DFT results

Calculations on a neutral Sc monovacancy in scandium titanium rhodium boride (Sc₂TiRh₅B₂) [P4/mbm] (at the Sc-rich extreme) with r²SCAN yield a formation energy of 3.9 eV.
With HSE, we obtain for Tb on Mg's site in MgBeSi2P4 [I-4] (remark: 4f levels left out) a transition level above valence band (+1/0) of 1.93 eV and a transition level below conduction band (+1/0) of 0.05 eV.